Computed values

cubic CoSbU in #216 was studied in r²SCAN+SOC, where its net moment equals 0.63 μB/atom. Within PBEsol, monoclinic BiGeIn in #8 is found to have a mean distance from the Bi site to its first shell of neighbours of 3.090 Å. Within GW (G0W0@HSE06), hexagonal As2Ba3BiNa3 in #189 (under 4.5 GPa pressure) is found to have a calculated smallest direct gap of 1.610 eV. rhombohedral As2Cu3KRb2 in #166 was studied in r²SCAN+D3(BJ) (remark: doubtful: it includes the strain energy of another functional's geometry), where its energy of formation equals -0.33 eV/atom. Within mTASK, triclinic C14N2H6SeO in #1 (remark: doubtful) is found to have a hole mass (harmonic mean over directions) of 0.468 m_e. tetragonal Ag3Mn in #139 was studied in PBEsol (remark: not the ground state), where its bulk modulus equals 115 GPa. Within LDA, Hf2SnSSe5 in P3m1 (remark: doubtful: the gap is so narrow that the bands may be inverted) is found to have a hole mass (harmonic mean over directions) of 0.251 m_e. Within r²SCAN, monoclinic Mo5Ta2 in #12 (using the V2Mo5 cell parameters) is found to have a calculated band gap of 0.00 eV. Within RPA@r²SCAN, orthorhombic B4Co2Nb in #71 is found to have an energy of formation of -0.46 eV/atom. Within BEEF-vdW, tetragonal cesium lead bromide (biaxially strained by +2.4% in the (001) plane, cell otherwise fixed) is found to have a calculated band gap of 2.16 eV. Within MACE-MPA-0 (machine-learned potential), Y3In5 in Cmmm (remark: without LO-TO splitting) is found to have a top optical phonon of 149 cm-1. Within rVV10, Mn2Ir4GaAl in P4/mmm is found to have an energy of formation of -0.40 eV/atom. tetragonal Al6CaMn in #123 was studied in r²SCAN (remark: doubtful), where its lowest optical phonon at the zone centre (negative if imaginary) equals 112.4 cm⁻¹. hexagonal AuBiCa in #186 (biaxially strained by +3% in the (0001) plane, cell otherwise fixed) was studied in optB86b-vdW, where its density of states within about 0.2 eV of the Fermi level equals 0.187 states/eV per atom, its energy relative to the unstrained cell equals 21.17 meV/atom and its mean in-plane stress, positive in tension equals 3.995 GPa. tetragonal As2Na2OSc2 in #139 (+2.4% uniaxial strain parallel to [001]) was studied in PBEsol, where its density of states within about 0.2 eV of the Fermi level equals 0.099 states/eV per atom, its energy relative to the unstrained cell equals 2.254 meV/atom and its uniaxial stress, positive in tension equals 1.596 GPa. tetragonal CrIr in #123 was studied in MS2, where its volume equals 12.7 Å³/atom. CsGeTaS5 in P-1 (+3.6% biaxial strain in the (001) plane) was studied in LDA, where its calculated band gap equals 1.14 eV. In the lab, unstrained CsGeTaS5 (triclinic) shows a band gap of 1.99 eV. Within HSE06+D3, triclinic C6H12Cl2HgN4O3 in #2 is found to have a lattice constant a of 8.015 Å, a lattice constant b of 8.328 Å, a lattice constant c of 10.16 Å, a density of 2.563 g/cm³ and a mean distance to the nearest neighbour of 1.247 Å. FeGa2S4 in P-3m1 (spins ferromagnetic) was studied in SOGGA11, where its density of states within about 0.4 eV of the Fermi level equals 0.525 states/eV per atom, its spin polarisation near the Fermi level equals -59.18 % and its largest spin moment on one atom equals 3.334 μB. Within r²SCAN, monoclinic Cd5HgS3Se2Te in #8 (biaxially strained by -2.4% in the (001) plane, cell otherwise fixed) is found to have a mean in-plane stress, positive in tension of -3.082 GPa. Within PBEsol, trigonal Al3Ga2InN6 in #156 (-0.75% biaxial strain parallel to (0001)) is found to have a lowest optical phonon at the zone centre (negative if imaginary) of 69.66 cm⁻¹. triclinic Ge4P4Ru in #1 was studied in MS2 (remark: doubtful), where its mean electron mass equals 0.26 m_e. hexagonal BGe2Mn6 in #189 was studied in LDA (remark: doubtful: it includes the strain energy of another functional's geometry), where its energy of formation equals 0.11 eV/atom. Within optPBE-vdW, BaLa2O2 in I4/mmm is found to have a density of states within about 0.2 eV of the Fermi level of 1.071 states/eV per atom.